Computed values

The reaction Si-N + H2 → Si-H + H-N of one molecule with one Si-N bond in vitreous Hf<sub>2</sub>Si<sub>2</sub>O<sub>5</sub>N<sub>2</sub> (single representative site, d(Si–N) = 1.69 Å, attacked Si coordination: 2 O + 2 N, leaving N coordination: 3 Si, ∠Si–N–Si = 120° and 151° to the breaking bond) was studied in PBE0-D3(BJ) on r2SCAN+rVV10 geometries (remark: a learned potential made the glass; the attacked bond doesn't fully break), where its calculated HOMO–LUMO gap of the transition-state cell at Γ equals 4.50 eV and its calculated zone-centre energy gap of the cell at the product geometry equals 4.75 eV.

Within PBE0-D3(BJ) on r2SCAN+rVV10 geometries, the reaction Si-O + H2S → Si-SH + H-O of one molecule with one Si-O bond in hydrogen-free a-SiOC containing 9 at.% carbon (Si<sub>42</sub>C<sub>10</sub>O<sub>64</sub> cell) (at a typical Si–O–Si linkage of 129°, breaking bond 1.66 Å, target Si bonded to 3 O and 1 C, leaving O to 2 Si) (remark: the glass is a bond-switching model; a higher saddle may lie on the way) is found to have a calculated HOMO–LUMO gap of the transition-state cell at Γ of 6.14 eV.

Within PBE0-D3(BJ) on r2SCAN+rVV10 geometries, the reaction Si-N + HBr → Si-Br + H-N of one molecule with one Si-N bond in amorphous Si<sub>40</sub>O<sub>40</sub>N<sub>18</sub>C<sub>10</sub>H<sub>14</sub> cell representing SiOCN with 11 at.% H (one typical site, d(Si–N) = 1.78 Å, ∠Si–N–Si = 109° and 126° to this bond, attacked Si coordination 1 O + 2 N + 1 C, leaving N coordination 3 Si) (remark: the glass is a bond-switching model; the attacked bond doesn't fully break) is found to have a calculated HOMO–LUMO gap of the transition-state cell at Γ of 5.57 eV and a calculated zone-centre energy gap of the cell at the product geometry of 5.44 eV.

The reaction Ta-O + HCl → Ta-Cl + H-O of one molecule with one Ta-O bond in vitreous Ta<sub>2</sub>O<sub>5</sub> (attack at the Ta of one TaO5 unit, 1.92 Å bond picked for low final-state energy, leaving O shared by 2 Ta with a bridging angle of 132°) was studied in PBE0-D3(BJ) on r2SCAN+rVV10 geometries (remark: a learned potential made the glass; the molecule splits at another bond first; the attacked bond doesn't fully break), where its calculated zone-centre energy gap of the cell at the product geometry equals 5.47 eV.